Computed values

Y2Rh2Au in P4/mbm, No. 127 / DFT (PBEsol) (remark: without LO-TO splitting) / ω_max(Γ) 211 cm-1
Ta2W9Mo in P-3m1, No. 164 / EAM (force field) (remark: without LO-TO splitting) / ω_max(Γ) 231 cm-1
Ba2Sn3O8 in C2/m, No. 12 / rigid-ion Morse (force field) (remark: without LO-TO splitting) / ω_max(Γ) 739 cm-1
MgCdZn2Te4 in R3m, No. 160 / DFT (PBEsol) (remark: without LO-TO splitting) / ω_max(Γ) 274 cm-1